Computed values

Q: What does PBEsol give for NaZn4Al (P-6m2)?
A: The phonon-limited resistivity along the most conductive direction at room temperature is 11.47 μΩ cm, the ratio of the largest to the smallest principal resistivity is 1.84, the electron-phonon resistivity at 77 K in the Ziman approximation is 3.22 μΩ cm, the temperature coefficient of resistivity (TCR) due to electron-phonon scattering at room temperature is 0.351 % per K, the Drude transport lifetime τtr at room temperature is 7.3 fs and the Drude plasma frequency ωp from PBEsol is 6.37 eV.